Simulation summary

Calculations on the (001) surface of MgAgF4 (P21/c) (10.8 Å film) with DFT (PBEsol) yield a work function of 7.00 eV.
With DFT (LDA), we obtain for a 2D form of ordered Hf0.5Zr0.5STe a work function of 5.22 eV.
With DFT (r2SCAN), we obtain for a (100) film of TiMo2Al2 (about 10 Å thick (on the ordered crystal's own axes), with Ge for the outermost Al) a work function of 4.44 eV.
Calculations on the (10-10) surface of Ba2Pt2Al (R-3m) (7.5 Å film) with hybrid DFT (HSE06) yield a work function of 2.81 eV.
With HISS, we obtain for a (101)-cut slab of PdTi2 (≈12 Å thick, Ti → Mg substitution at the outermost Ti sites) a work function of 3.28 eV.
Calculations on the (11-20) surface of rhombohedral Ge2NiSr (R-3m) (8.0-Å-thick slab) with r2SCAN+rVV10 yield a work function of 3.56 eV.
Calculations on the (101) surface of tetragonal Ir4Nb5Rh (P4/mmm) (5.6-Å-thick slab) with DFT (r2SCAN) yield a work function of 4.14 eV.
With MVS, we obtain for the (11-20) surface of Mg4PtSi2 (R-3m) (8.8 Å film) a work function of 3.98 eV.
With r2SCAN+SOC, we obtain for the (101) surface of tetragonal CeCoSb2 (P4/nmm) (7.8-Å-thick slab) (remark: doubtful) a work function of 4.34 eV.
Calculations on the (100) surface of CrB-type VB (Cmcm) (6.0 Å film) with SCAN+rVV10 yield a work function of 4.31 eV.
Calculations on the (100) surface of monoclinic Fe3Ni2Pt4 (C2/m) (3.9-Å-thick slab) with DFT (PBEsol) yield a work function of 4.68 eV.
With DFT (PBEsol), we obtain for a (101)-cut slab of CrNb4Si3 (≈9 Å thick, Nb → Hf substitution at the outermost Nb sites) a work function of 3.90 eV.
Calculations on the (110) surface of tetragonal Al5Co4Mn (P4/mmm) (4.0-Å-thick slab) with optPBE-vdW yield a work function of 4.78 eV.
With DFT (PBEsol), we obtain for a (100)-cut slab of NNiSiY (~7 Å thick, indexed on the ordered crystal's axes) a work function of 3.64 eV.
With DFT (PBEsol), we obtain for the (100) surface of tetragonal HfRh2Y2 (P4/mbm) (13.9-Å-thick slab) a work function of 3.35 eV.
With hybrid DFT (HSE06), we obtain for a (101)-cut slab of AuPt4 (film thickness ~10 Å, {531}-oriented with respect to the parent cubic axes, Pd in place of the outermost Pt) a work function of 4.92 eV.
With DFT (PBEsol), we obtain for substitutional arsenic on the sulfur site (next to 1 Mn and 2 Nb) in a sheet of Mn2NbS6 (1 of 18 replaced) a work function of 5.58 eV.
With EV93, we obtain for a (110) film of Mn2Fe3Co2 (about 11 Å thick (on the ordered crystal's own axes), with Ni for the outermost Co) a work function of 4.02 eV.
Calculations on the (100) surface of tetragonal AuS2Tl (P4/mbm) (14.8-Å-thick slab) with DFT (PBEsol) yield a work function of 5.01 eV.
With HISS, we obtain for a (100)-cut slab of Co3W (film thickness ca. 8 Å, {0001} surface in the underlying hexagonal setting) (remark: doubtful) a work function of 4.99 eV.
With hybrid DFT (HSE06), we obtain for the (110) surface of tetragonal LaPd2Sc (P4/mmm) (11.9-Å-thick slab) a work function of 2.91 eV.
Calculations on the (100) surface of tetragonal InPd2Ti2 (P4/mbm) (3.7-Å-thick slab) with DFT (PBEsol) yield a work function of 4.12 eV.
Calculations on the (11-20) surface of EuCdPb (P63mc) (7.5 Å film) with HSEsol yield a work function of 3.82 eV.
Calculations on the (10-10) surface of hexagonal Au3Cu2In3Pd (P-62m) (19.8-Å-thick slab) with hybrid DFT (HSE06) yield a work function of 4.68 eV.
With MGGAC, we obtain for the (11-20) surface of hexagonal GaPtSr (P-6m2) (6.5-Å-thick slab) a work function of 3.26 eV.
Calculations on the (001) surface of tetragonal AuZr8 (I4/mmm) (4.2-Å-thick slab) with hybrid DFT (HSE06) yield a work function of 3.63 eV.
With DFT (PBEsol), we obtain for the (100) surface of tetragonal InIr2Nb2 (P4/mbm) (3.8-Å-thick slab) a work function of 4.46 eV.
With DFT (LDA), we obtain for the (110) surface of tetragonal MoTa2 (I4/mmm) (9.1-Å-thick slab) a work function of 4.46 eV.
With HSE03, we obtain for the (100) surface of orthorhombic GaLa2NiSi2 (Imm2) (8.3-Å-thick slab) a work function of 3.26 eV.
Calculations on the (010) surface of orthorhombic AlCo2Zr2 (Immm) (7.8-Å-thick slab) with DFT (r2SCAN) yield a work function of 4.18 eV.
Calculations on the (110) surface of tetragonal Ag3CuLa4 (P4/mmm) (7.8-Å-thick slab) with DFT (r2SCAN) yield a work function of 2.94 eV.
With MS-B86bl, we obtain for the (001) surface of orthorhombic Ag2F5Zn (Cmcm) (5.3-Å-thick slab) a work function of 6.17 eV.